Simulation summary

| Compound | Case | Method | Remark | Defect-induced increase in the s-electron population of the atom's sphere |
|---|---|---|---|---|
| melt-quenched amorphous InGaZnO4 (quench rate 3 K/ps) | In atom (with a share of the trapped electrons; neighbours O at 2.14, 2.18 and 2.29 Å; nearest metal In at 2.84 Å; 3.81 Å from the defect) at an O vacancy holding one H (charge -1; as H on metal; the missing O was bonded to 1 In, 1 Ga and 2 Zn; nearest metals Zn at 1.6 Å, Zn at 1.9 Å, Ga at 2.2 Å, In at 2.6 Å and Ga at 3.0 Å) | DFT-r2SCAN | a learned potential made the glass; metals trap two of the electrons, and in HSE06 such forms are almost never as stable as charge +1 | 0.19 |